We ran r2SCAN on an In atom (bonded to 6 O; 2.67 Å from the defect) at interstitial H (charge -1; as a hydroxyl; nearest metals Zn at 2.4 Å, Zn at 2.4 Å, Zn at 2.5 Å, In at 2.7 Å and Ga at 2.8 Å) in InGaZnO4 in the amorphous phase (remark: not checked against measurements; a learned potential made the glass; metals trap two of the electrons, and in HSE06 such forms are almost never as stable as charge +1; includes a lasting rearrangement of the glass; without the cell's charged background, about 0.2 eV higher per unit of positive charge; with the core hole its sign may differ) and found that its initial-state In 1s binding-energy shift (relative to its element's mean in the defect-free film) is -0.52 eV and its initial-state In 1s binding-energy shift (relative to the same atom without the defect) is 0.04 eV.
When a surface Si atom (bonded to H and 3 O; 1.4 Å below the adsorbate-free surface's top heavy atom) beside reacted Si2H6 (split into H5Si2 (on O) and H (on Si)) on dried amorphous SiO2, with strained, exposed Si and 1.4 free OH per nm² (coverage 0.69 per nm²) is calculated with HSE06 ΔSCF on r²SCAN+rVV10 geometries (remark: its lab check passed, but had no case like this; one small patch, and a learned potential made the glass; the surface is metastable, as it has a lower form; other products may be lower), the core-level Si 2p3/2 binding energy (from the vacuum level of the adsorbate-free surface, calibrated to one measured line) is 108.57 eV and the core-level Si 2p3/2 binding-energy shift (relative to the substrate's own line) is -0.28 eV.